[DFT-PBEsol] a 3-atom W cluster on bare TiN(111), ending in Ti, lowest form found, unreacted with the surface (remark: the same calculation in r2SCAN+rVV10 missed its lab check; includes a change of the slab's own moment; the slab's magnetism may be an artefact): energy per atom relative to the bulk metal = 1.76 eV, binding energy per atom against free atoms (positive if bound) = 7.38 eV
[r²SCAN+rVV10] clean distorted cubic TaN(100) surface with an adsorbed Pt_5 cluster, lowest-energy structure found, unreacted with the surface (remark: this method missed its lab check; the slab's magnetism may be an artefact; a soft, vacancy-free slab, unlike the real crystal): energy per atom relative to the bulk metal = 0.39 eV, binding energy per atom against free atoms (positive if bound) = 5.72 eV
[rev-vdW-DF2] Mo_3/Cl:Si(100)-(2×1), each dimer atom singly Cl-capped, lowest-energy motif found, surface reactions not excluded (remark: the same calculation in r2SCAN+rVV10 missed its lab check; it reacts with the surface, and a lower structure may well be missing): energy per atom relative to the bulk metal = 1.58 eV, binding energy per atom against free atoms (positive if bound) = 5.18 eV
[DFT-PBEsol] W_5 cluster on the clean α-MoO3(010) surface, lowest-energy structure found, unreacted with the surface (remark: the same calculation in r2SCAN+rVV10 missed its lab check; may include a change of the surface itself; an atom lies within the surface; a much lower form may have been missed; rests on an intact structure that is metastable against reacting with the surface): energy per atom relative to the bulk metal = 1.39 eV, binding energy per atom against free atoms (positive if bound) = 7.75 eV, energy to split into adsorbed clusters of 3 and 2 atoms = -0.50 eV
[rev-vdW-DF2] a 6-atom Cu cluster on β-Si3N4(10-10) with 4.5 NH2 and 4.5 NH per nm², lowest form found, unreacted with the surface (remark: the same calculation in r2SCAN+rVV10 missed its lab check): energy per atom relative to the bulk metal = 1.25 eV, binding energy per atom against free atoms (positive if bound) = 2.35 eV, energy to split into adsorbed clusters of 4 and 2 atoms = 1.12 eV, energy to split into adsorbed clusters of 3 and 3 atoms = 1.91 eV
[r²SCAN+rVV10] palladium cluster containing 5 atoms, supported on molybdenum(110), lowest-energy structure found, unreacted with the surface (remark: this method missed its lab check; this method wrongly makes the bulk metal magnetic): energy per atom relative to the bulk metal = -0.51 eV
[r²SCAN+rVV10] cluster of 4 Pd atoms on Ru(0001) precovered with 0.25 ML of O at hcp sites in a (2×2) pattern, lowest-energy structure found, unreacted with the surface (remark: this method missed its lab check; a larger cell may hold a lower, longer shape; rests on an intact structure that is metastable against reacting with the surface; the slab's magnetism may be an artefact; this method wrongly makes the bulk metal magnetic): energy per atom relative to the bulk metal = 0.56 eV
[DFT-PBEsol] a 6-atom W cluster on monolayer WSe2, lowest form found, unreacted with the surface (remark: the same calculation in r2SCAN+rVV10 missed its lab check): energy per atom relative to the bulk metal = 3.36 eV, binding energy per atom against free atoms (positive if bound) = 5.78 eV, energy to split into adsorbed clusters of 3 and 3 atoms = 7.96 eV
[rev-vdW-DF2] cluster of 5 Ru atoms on the bare monoclinic ZrO2(-111) surface, lowest-energy structure found, unreacted with the surface (remark: the same calculation in r2SCAN+rVV10 missed its lab check): energy per atom relative to the bulk metal = 2.42 eV, binding energy per atom against free atoms (positive if bound) = 4.74 eV, energy to split into adsorbed clusters of 3 and 2 atoms = 3.49 eV
[rev-vdW-DF2] supported Mo_6 cluster on a single layer of MoTe2, lowest-energy structure found, unreacted with the surface (remark: the same calculation in r2SCAN+rVV10 missed its lab check; rests on an intact structure that is metastable against reacting with the surface): energy per atom relative to the bulk metal = 2.60 eV, binding energy per atom against free atoms (positive if bound) = 4.16 eV, energy to split into adsorbed clusters of 4 and 2 atoms = 4.49 eV, energy to split into adsorbed clusters of 3 and 3 atoms = 5.24 eV
[r²SCAN+rVV10] supported Ru_2 cluster on bare InP(110), lowest-energy motif found, surface reactions not excluded (remark: this method missed its lab check; may include a change of the surface itself; an atom lies within the surface; it reacts with the surface, and a lower structure may well be missing): energy per atom relative to the bulk metal = 1.48 eV, binding energy per atom against free atoms (positive if bound) = 5.19 eV
[r²SCAN+rVV10] cluster of 6 Co atoms on the clean W termination of WC(0001), lowest-energy structure found, unreacted with the surface (remark: this method missed its lab check; a larger cell may hold a lower, longer shape; the reference is hcp Co, though this method puts fcc lower): energy per atom relative to the bulk metal = 0.25 eV
[DFT-PBEsol] Ir_3 cluster on α-cristobalite SiO2(101) with 4.9 single silanols per nm², lowest-energy structure found, unreacted with the surface (remark: the same calculation in r2SCAN+rVV10 missed its lab check; rests on an intact structure that is metastable against reacting with the surface): energy per atom relative to the bulk metal = 4.28 eV, binding energy per atom against free atoms (positive if bound) = 4.09 eV
[DFT-PBEsol] a 5-atom Ag cluster on bare Ge(100), with buckled dimers (p(2×2)), lowest form found, unreacted with the surface (remark: the same calculation in r2SCAN+rVV10 missed its lab check): energy per atom relative to the bulk metal = 0.44 eV, binding energy per atom against free atoms (positive if bound) = 2.65 eV, energy to split into adsorbed clusters of 3 and 2 atoms = 0.76 eV
[r²SCAN+rVV10] a 5-atom Co cluster on bare RuO2(110), lowest form found, unreacted with the surface (remark: this method missed its lab check; the slab's magnetism may be an artefact; the reference is hcp Co, though this method puts fcc lower): energy per atom relative to the bulk metal = 0.74 eV
[r²SCAN+rVV10] supported Pd_2 cluster on bare AlN(10-10), lowest-energy structure found, unreacted with the surface (remark: this method missed its lab check; this method wrongly makes the bulk metal magnetic): energy per atom relative to the bulk metal = 1.20 eV
[DFT-PBEsol] cluster of 3 Co atoms on the bare monoclinic HfO2(-111) surface, lowest-energy structure found, unreacted with the surface (remark: the same calculation in r2SCAN+rVV10 missed its lab check): energy per atom relative to the bulk metal = 2.28 eV, binding energy per atom against free atoms (positive if bound) = 3.54 eV
[r²SCAN+rVV10] rhodium cluster containing 2 atoms, supported on platinum(111), lowest-energy structure found, unreacted with the surface (remark: this method missed its lab check; the program warned about an electronic state): energy per atom relative to the bulk metal = 1.27 eV, binding energy per atom against free atoms (positive if bound) = 4.52 eV
[r²SCAN+rVV10] a 2-atom Co cluster on bare GaAs(110), lowest form found, including any reaction with the surface (remark: this method missed its lab check; an atom lies within the surface; it reacts with the surface, and a lower structure may well be missing; the reference is hcp Co, though this method puts fcc lower): energy per atom relative to the bulk metal = 1.43 eV